Formula & Space group & Case & Theory & Remark & Result \\
\hline
ordered Hf0.2Zr0.8Co & No. 123 & Sc_Zr (site 1 of 2), 1 in 16 & DFT-r2SCAN & - & density of electronic states g(E) within roughly 0.4 eV on either side of the Fermi level 0.540 states/eV per atom; spin polarization near the Fermi level 58.62 % \\
Ca2Mg3Ir & P63/mmc & La substituting for Ca, 1 in 12 & r2SCAN+D3(BJ)-ATM+SOC & - & density of electronic states g(E) within roughly 0.4 eV on either side of the Fermi level 0.581 states/eV per atom \\
Ni2SrSi2N & No. 139 & - & DFT-r2SCAN & - & density of electronic states g(E) within roughly 0.4 eV on either side of the Fermi level 0.343 states/eV per atom \\
CdKFr2F6 & No. 87 & Br_F (site 1 of 2), 1 in 18 & DFT-HSE06 & doubtful: the average over energy may be far from the value at the Fermi level itself, and can even change the other way & density of electronic states g(E) within roughly 0.4 eV on either side of the Fermi level 0.547 states/eV per atom \\
RhMnNb6 & No. 200 & Au_Rh, 1 in 4 & HSEsol & - & density of electronic states g(E) within roughly 0.4 eV on either side of the Fermi level 0.581 states/eV per atom \\
AlZn2BaGe & No. 107 & neutral V_Zn, 25-atom cell & rev-vdW-DF2 & - & density of electronic states g(E) within roughly 0.4 eV on either side of the Fermi level 0.357 states/eV per atom \\
Ir3Ca2Si & No. 166 & As_Si, 1 in 4 & HLE17 & - & density of electronic states g(E) within roughly 0.4 eV on either side of the Fermi level 0.467 states/eV per atom \\
4Ha-TaSe2 & - & substitutional vanadium on the tantalum site (site 1 of 3), 1 in 12 & r2SCAN+D3(BJ) & doubtful: the cells may be in different spin or electronic states, so their differences needn't come from the stated change & density of electronic states g(E) within roughly 0.4 eV on either side of the Fermi level 0.364 states/eV per atom; spin polarization near the Fermi level 0.69 %; total spin moment per cell 0.760 μ_B \\
Sn3La5Cl & No. 193 & Se_Cl, 1 in 4 & vdW-DF3-opt1 & - & density of electronic states g(E) within roughly 0.4 eV on either side of the Fermi level 0.807 states/eV per atom \\
NiCuCo10 & No. 8 & - & WC & - & density of electronic states g(E) within roughly 0.4 eV on either side of the Fermi level 1.002 states/eV per atom; spin polarization near the Fermi level -53.32 %; largest local magnetic moment (spin contribution) 1.653 μ_B \\
V3Ti3Zr2N4 & No. 6 & C_N (next to 2 Ti and 4 V), 1 in 8 & DFT-PBEsol & - & density of electronic states g(E) within roughly 0.4 eV on either side of the Fermi level 0.631 states/eV per atom \\
ZrSi2 & No. 15 & - & DFT-HSE06 & - & density of electronic states g(E) within roughly 0.4 eV on either side of the Fermi level 0.216 states/eV per atom \\
Au6CaSi2 & No. 123 & - & optB88-vdW & - & density of electronic states g(E) within roughly 0.4 eV on either side of the Fermi level 0.305 states/eV per atom \\
Heusler SnNi2Hf & - & Sc_Hf, 1 in 8 & HSE12 & - & density of electronic states g(E) within roughly 0.4 eV on either side of the Fermi level 0.286 states/eV per atom \\
IrTiGe & No. 62 & - & DFT-r2SCAN & - & density of electronic states g(E) within roughly 0.4 eV on either side of the Fermi level 0.642 states/eV per atom \\
Al3AgNiPt & No. 156 & neutral Ag_i, 24-atom cell & DFT-r2SCAN & doubtful: a label or description may not fit the structure that was computed & density of electronic states g(E) within roughly 0.4 eV on either side of the Fermi level 0.337 states/eV per atom \\
Fe4VSc & No. 216 & - & DFT-r2SCAN & doubtful & density of electronic states g(E) within roughly 0.4 eV on either side of the Fermi level 0.740 states/eV per atom; spin polarization near the Fermi level -39.05 %; largest local magnetic moment (spin contribution) 2.657 μ_B \\
SnRhCoSc & No. 47 & - & DFT (LDA) & - & density of electronic states g(E) within roughly 0.4 eV on either side of the Fermi level 0.629 states/eV per atom; spin polarization near the Fermi level 2.45 %; largest local magnetic moment (spin contribution) 0.578 μ_B \\
Zn2Ni6N & No. 123 & In_Zn, 1 in 8 & DFT-r2SCAN & - & density of electronic states g(E) within roughly 0.4 eV on either side of the Fermi level 0.704 states/eV per atom \\
RuSr2LiO6 & No. 225 & neutral Li_Ru, 40-atom cell & LAK & - & density of electronic states g(E) within roughly 0.4 eV on either side of the Fermi level 0.638 states/eV per atom \\
A15 AlV3 & - & Ge_Al, 12.5% Ge & BLYP & - & density of electronic states g(E) within roughly 0.4 eV on either side of the Fermi level 1.488 states/eV per atom \\
pyrite-type RuO2 & - & Hf_Ru, 1 in 8 & DFT-PBEsol & - & density of electronic states g(E) within roughly 0.4 eV on either side of the Fermi level 0.581 states/eV per atom \\
L12 Pt3Sn & Pm-3m & Sc substituting for Sn, 1 in 8 & DFT-HSE06 & - & density of electronic states g(E) within roughly 0.4 eV on either side of the Fermi level 0.275 states/eV per atom \\
ordered Hf0.5Zr0.5Ge & No. 26 & - & optB88-vdW & - & density of electronic states g(E) within roughly 0.4 eV on either side of the Fermi level 0.311 states/eV per atom \\
AgMgBaGe2 & No. 119 & As_Ge, 1 in 10 & BEEF-vdW & - & density of electronic states g(E) within roughly 0.4 eV on either side of the Fermi level 0.270 states/eV per atom \\
BaAuGe & P213 & Pt substituting for Au, 12.5% Pt & DFT-r2SCAN & - & density of electronic states g(E) within roughly 0.4 eV on either side of the Fermi level 0.450 states/eV per atom \\
Zr3Hf4C3N4 & No. 8 & P_C (site 2 of 3), 1 in 9 & DFT-r2SCAN & - & density of electronic states g(E) within roughly 0.4 eV on either side of the Fermi level 0.246 states/eV per atom \\
Cu5PtSc6 & No. 65 & - & HSE03 & - & density of electronic states g(E) within roughly 0.4 eV on either side of the Fermi level 0.561 states/eV per atom \\
In2Co & No. 70 & - & DFT-r2SCAN & - & density of electronic states g(E) within roughly 0.4 eV on either side of the Fermi level 0.860 states/eV per atom \\
HfCrCN & No. 156 & neutral V_C (site 2 of 3), 48-atom cell & MS-PBEl & - & density of electronic states g(E) within roughly 0.4 eV on either side of the Fermi level 0.231 states/eV per atom; spin polarization near the Fermi level 19.57 %; total spin moment per cell 31.99 μ_B; largest local magnetic moment (spin contribution) 2.707 μ_B \\
1T-TaS2 & P-3m1 & Pb substituting for Ta, 25% Pb & r2SCAN+SOC & - & density of electronic states g(E) within roughly 0.4 eV on either side of the Fermi level 0.294 states/eV per atom \\
Pd2B & Pnnm & Au substituting for Pd, 1 in 16 & DFT-r2SCAN & - & density of electronic states g(E) within roughly 0.4 eV on either side of the Fermi level 0.249 states/eV per atom \\